TASK run on interstitial H near the SiO2/Si0.75Ge0.25(110) interface, with the Si0.75Ge0.25 strained to Si, 9.5 Å deep in Si0.75Ge0.25 from interface 2, bonded to 2 Si in the +1 charge state and to 1 Si in the -1 state (remark: one site in one model; a metastable level in HSE06; the same calculation in HSE06 missed its lab check) finished: trap energy ET − EV for the +1/0 transition, with respect to the Si0.75Ge0.25 valence band = 0.54 eV, trap energy ET − EV for the 0/-1 transition, with respect to the Si0.75Ge0.25 valence band = 0.14 eV